{"compound": "Rh4H3", "space_group": "Fd-3m, #227", "method": "time-dependent r2SCAN", "main EELS peak energy (TDDFT) [eV]": 31.5}
{"compound": "Sn2PbP3", "space_group": "C2/m, #12", "method": "DFT-HSE06", "computed band gap Eg [eV]": 0.0}
{"compound": "KNbB2O6", "space_group": "Cm", "method": "DFT-HSE06", "computed band gap Eg [eV]": 5.1}
{"compound": "Rh4SrRbAs4", "space_group": "Cmmm, #65", "method": "r2SCAN, for the best-conducting or the mean polarisation", "lowest plasmon energy ħω_p (highest-conductivity or averaged polarization) [eV]": 15.08}